{"formula": "CH2CNHC* → CH2CNC* + H* on Co(0001)", "xc": "rev-vdW-DF2", "remark": "this method missed its lab check", "activation barrier from the adsorbed reactant [eV]": 1.17}
{"formula": "adsorbate-free 2×1-reconstructed Si(001) surface in a 4-dimer simulation cell", "case": "reaction Si2H6(g) → SiH3* + SiH3* (dissociative adsorption; the two halves go to facing atoms of two dimer rows) at whichever two nearby dimer atoms give the lowest path (bare Si and bare Si), 1.18 nm² simulation cell", "xc": "r2SCAN+rVV10", "remark": "not checked against measurements; a state with two lone dangling bonds may have a lower, spin-polarized form; its electronic state is in doubt", "reaction energy (from the separated reactants to the product) [eV]": -2.28}
{"formula": "the reaction Sc(C2H4)I2* → ScI2* + C2H4* on Al/Sc-terminated Al3Sc(111)", "xc": "RPBE//rev-vdW-DF2", "activation barrier from the adsorbed reactant [eV]": 0.27}
{"formula": "neutral Ar atom interacting with a neutral Hg atom in vacuum", "case": "lowest-energy electronic solution found, head-on encounter, energy as E_CM", "xc": "scalar-relativistic MP2", "remark": "not checked against measurements", "distance of closest approach (at 1 eV) [Å]": 2.468, "distance of closest approach (at 3 eV) [Å]": 2.128, "distance of closest approach (at 10 eV) [Å]": 1.754, "distance of closest approach (at 30 eV) [Å]": 1.437, "distance of closest approach (at 100 eV) [Å]": 1.119, "distance of closest approach (at 300 eV) [Å]": 0.864}
{"formula": "MgO", "sg": "Fm-3m", "case": "F on O's site next to Na on Mg's site, in its lowest form at each charge", "xc": "hybrid DFT (HSE06)", "remark": "not checked against measurements", "lowest principal value of the elastic dipole (positive if it expands the crystal) (charge 0) [eV]": 4.3, "middle principal value of the elastic dipole (positive if it expands the crystal) (charge 0) [eV]": 6.7, "highest principal value of the elastic dipole (positive if it expands the crystal) (charge 0) [eV]": 6.7}
{"formula": "wurtzite AlN", "sg": "P63mc", "case": "C on N's site next to Ti on Al's site, in its lowest form at each charge", "xc": "DFT (r2SCAN)", "remark": "not checked against measurements", "relaxation volume (charge -1, Fermi level at the valence band top) [Å³]": 8.6, "relaxation volume (charge -1, Fermi level at the conduction band bottom) [Å³]": 1.9, "slope of the formation energy with tensile biaxial strain in the (001) plane (charge -1, Fermi level at the valence band top) [meV/%]": -311, "slope of the formation energy with tensile strain under uniaxial stress along [100] (charge -1, Fermi level at the valence band top, minimum over orientations) [meV/%]": -128, "slope of the formation energy with tensile strain under uniaxial stress along [100] (charge -1, Fermi level at the valence band top, maximum over orientations) [meV/%]": -103}
{"formula": "clean copper (111) surface", "case": "MoO2Cl2 adsorbed on a full inhibitor layer of acetylacetone (enol) (bound by Hacac → C5H7O2* + ½ H2; 2.7 per nm²), less one molecule per cell,, 1.48 nm² periodic slab model", "xc": "optB88-vdW//r2SCAN+rVV10", "remark": "not checked against measurements", "molecular adsorption energy (negative if bound) [eV]": -1.50}
{"formula": "bare amorphous InGaZnO4", "case": "C atom (bonded to 3 H and Ga, and to Zn of the surface) of intact adsorbed GaMe3, coverage 0.86 per nm²", "xc": "r2SCAN+rVV10", "remark": "one small patch, and a learned potential made the glass; at best metastable, as a reacted form is lower", "shortest bond length C-H [Å]": 1.09, "longest bond length C-H [Å]": 1.10, "bond length C-Ga [Å]": 2.08, "bond length C-Zn (to the surface) [Å]": 2.32, "height above the adsorbate-free surface's top heavy atom [Å]": 0.5}